DFT results

Task: estimate the r²SCAN result for triclinic ZnCu₃F₈ (P1).
Answer: shear modulus 17.2 GPa, Young's modulus 45.7 GPa, Poisson ratio 0.33, density 4.60 g/cm³, hydrostatic bulk modulus 32.7 GPa and universal anisotropy index 4.7

Q: What does r²SCAN give for monoclinic Li₃Nd₂B₃O₉ (P2₁/c)?
A: The shear modulus is 45.6 GPa, the Young's modulus is 120 GPa, the Poisson ratio is 0.32, the density is 4.61 g/cm³, the hydrostatic bulk modulus is 107 GPa and the universal anisotropy index is 0.36.

Q: What does r2SCAN+rVV10 give for monoclinic Sr₂Se₃ (C2/c)?
A: The shear modulus is 20.9 GPa, the Young's modulus is 53.8 GPa, the Poisson ratio is 0.29, the density is 4.86 g/cm³, the hydrostatic bulk modulus is 41.6 GPa and the universal anisotropy index is 1.5.

Q: What does r²SCAN give for tetragonal Ga₂Cd₂Sr (I4/mmm)?
A: The shear modulus is 33.1 GPa, the Young's modulus is 82.1 GPa, the Poisson ratio is 0.24, the density is 6.41 g/cm³, the hydrostatic bulk modulus is 52.4 GPa and the universal anisotropy index is 0.24.

Task: estimate the r2SCAN+rVV10 result for monoclinic InBiTeS₂ (P2₁/m).
Answer: shear modulus 18.9 GPa, Young's modulus 47.1 GPa, Poisson ratio 0.25, density 6.04 g/cm³, hydrostatic bulk modulus 27.4 GPa and universal anisotropy index 1.5

Task: estimate the r²SCAN result for CeMgAg (P-62m).
Answer: shear modulus 17.0 GPa, Young's modulus 45.9 GPa, Poisson ratio 0.35, density 5.89 g/cm³, hydrostatic bulk modulus 49.6 GPa and universal anisotropy index 1.2

Task: estimate the r²SCAN result for Gd-211 (CuGd₂BaO₅).
Answer: shear modulus 65.4 GPa, Young's modulus 167 GPa, Poisson ratio 0.28, density 7.77 g/cm³, hydrostatic bulk modulus 125 GPa and universal anisotropy index 0.31

Q: What does r²SCAN give for tetragonal Au₄Ta (I4/mmm)?
A: The shear modulus is 35.5 GPa, the Young's modulus is 99.4 GPa, the Poisson ratio is 0.40, the density is 18.4 g/cm³, the hydrostatic bulk modulus is 169 GPa and the universal anisotropy index is 0.51.